Calculated properties

According to r2SCAN, monoclinic intermetallic Ti2VPd8 (C2/m, no. 12) has an electronic density of states at the Fermi level N(EF) of 0.57 per eV per atom.
At the r2SCAN with spin–orbit coupling level, monoclinic iron cobalt silicide FeCoSi2 (P21, no. 4) shows a magnetocrystalline anisotropy constant of 0.048 MJ/m³, a magnetic anisotropy ΔE of 0.0065 meV per magnetic atom and a spin magnetization of 0.28 T.
According to r2SCAN, monoclinic intermetallic Ba2Sr5Ca5 (C2/m, no. 12) has a B0 of 13 GPa.
At the r2SCAN+U level, orthorhombic NiTe2O5 (Pnma, no. 62) shows an energy above hull (E_hull) of 8 meV per atom, a density of 5.68 g cm⁻³ and a SOC-corrected formation energy of -1.190 eV/atom. Measurements on it find a density of 5.71 g/cm³ (single crystal).
At the r2SCAN level, CaAgSn2 (I4/mmm) shows a N(EF) with SOC of 0.26 per eV per atom.
According to r2SCAN+U+rVV10, trigonal sodium manganese bromide Na6Mn3Br14 (P3, no. 143) has a Nv at 300 K of 3.5e+20 per cm³, an E(VB) − E(VB−1) in the spin channel of the valence-band maximum of 0.00 eV and an energy distance to the opposite-spin VBM of 0.18 eV.
According to r2SCAN+rVV10, C14H12N2O2 (Pc) has a 2p-projected electron count per C site in the occupied bands of 2.7, an occupied C 2p band center relative to the valence band maximum of -5.13 eV, a 1s-projected electron count per H site in the occupied bands of 0.7, an occupied H 1s band center relative to the valence band maximum of -5.84 eV, a 2p-projected electron count per O site in the occupied bands of 4.6 and an occupied O 2p band center relative to the valence band maximum of -4.17 eV.
According to r2SCAN, monoclinic zirconium tantalum carbide ZrTa5C5 (C2/m, no. 12) has an elastic stiffness constant C44 of 151 GPa, an elastic stiffness constant C55 of 194 GPa, an elastic stiffness constant C66 of 149 GPa, an elastic stiffness constant C15 of -29.6 GPa, an elastic stiffness constant C25 of -0.8 GPa and an elastic stiffness constant C35 of 33.6 GPa.
At the r2SCAN+rVV10 level, Y10Bi3Te3 (P-62m) shows a 4d-projected electron count per Y site in the occupied bands of 2.3, a normalized first moment of the occupied Y 4d projected density of states about EF of -1.96 eV, a 6s-projected electron count per Bi site in the occupied bands of 1.5, a normalized first moment of the occupied Bi 6s projected density of states about EF of -11.65 eV, a 6p-projected electron count per Bi site in the occupied bands of 3.7 and a normalized first moment of the occupied Bi 6p projected density of states about EF of -3.21 eV.
According to r2SCAN, catamarcaite Cu6GeWS8 has an elastic stiffness constant C11 of 104 GPa, an elastic stiffness constant C12 of 48.5 GPa, an elastic stiffness constant C13 of 42.5 GPa, an elastic stiffness constant C33 of 121 GPa and an elastic stiffness constant C44 of 25.5 GPa.
At the r2SCAN+rVV10 shifted to the HSE06 gap level, triclinic C8H19ClGaN (P-1, no. 2) shows a direct absorption onset at α = 1 μm⁻¹ of 6.22 eV, a calculated onset energy in excess of the band gap Eg of 0.25 eV, a direct absorption onset at α = 10 μm⁻¹ of 6.32 eV, a direct optical absorption coefficient α at λ = 589 nm of 0.00 per μm and an ideal PCE at 0.5 μm absorber thickness (direct transitions only) of 0.0 %.
According to HSE06, Cs2Co(SO4)2·6H2O (P21/c) has a calculated smallest valence-to-conduction band separation at the same k-point of 5.11 eV.